formula, system, method, remark, bond distance R(W–H) [Å], smallest bonded W–W distance [Å], d_max(W–W) [Å]
W(110) (clean surface), "surface W atom (bonded to H and 10 W; level with the adsorbate-free surface's top heavy atom) beside intact adsorbed ZnEt2, adsorption density 0.88 nm⁻²", r²SCAN+rVV10, "at best metastable, as a reacted form is lower", 2.17, 2.69, 3.21